1. near-interface dangling-bond defect on a C atom bonded to three Si atoms, in SiO<sub>2</sub> on the polar (0001)/(000-1) surfaces of 4H-SiC, distance from interface 2 0.9 Å, within 4H-SiC, (000-1) C-face in contact with SiO<sub>2</sub>: TASK (remark: one site in one model; the same calculation in HSE06 failed its lab check) ε(0/-1) − E<sub>VBM</sub>, 4H-SiC 1.44 eV